Calculated properties

According to PBEsol, S diffusion along the Σ7(321)[-111] STGB in fcc Cu (remark: the same calculation in r2SCAN missed its lab check) has an activation energy for migration of the S–vacancy pair on Cu sites along [-111] of 1.04 eV and an activation energy for migration of the S–vacancy pair on Cu sites along [1-45] of 1.04 eV.
According to r²SCAN+rVV10, the band of the antisymmetric deformation of CH3 bonded to Al and Mo (the lower in wavenumber of 2 such; one mode per cell) at the reacting site after the step AlMe3 → AlMe2* + Me* on pristine Mo(110) (lateral cell size 1.1 nm²) (remark: not checked against measurements; the product may have lower forms) has an infrared band strength per cell for out-of-plane polarisation of 0.0 km/mol.
At the r²SCAN on r²SCAN+rVV10 geometries level, 2H-MoSe2 (P63/mmc) with Ru on 4.17% of the Mo sites (6.7×10²⁰ cm⁻³) (bulk layered crystal, periodic array of neutral dopants, at the undoped r2SCAN+rVV10 lattice, site symmetry mm2, no spin-orbit coupling) (remark: not checked against measurements; another form is close in energy, and other methods may prefer it) shows a calculated mean energy of the second-lowest impurity band in the gap relative to the VBM of 1.00 eV, a calculated lower band edge of the next-to-lowest impurity band in the gap, above E_V of 0.87 eV, a calculated top of the second-lowest impurity band in the band gap, measured from the valence band maximum of 1.08 eV, a filling of the second-lowest dopant-induced band in the gap of 0.0 %, a fraction of the second-lowest impurity band in the gap localized on Ru of 24 % and a localization on the atoms neighbouring Ru of the second-lowest in-gap impurity band of 12 %.
According to r²SCAN+rVV10, the reaction NMe2* → NMe* + CH3* (ligand's decomposition on a metal; following HNMe2 → NMe2* + H) on pristine Rh(111) surface (0.99 nm² slab cell) (remark: r2SCAN+rVV10's magnetism here may be an artefact) has a R(N-C) in the transition-state geometry, bond broken of 1.98 Å and a minimum possible magnitude of the imaginary frequency at the saddle point of 593 cm⁻¹.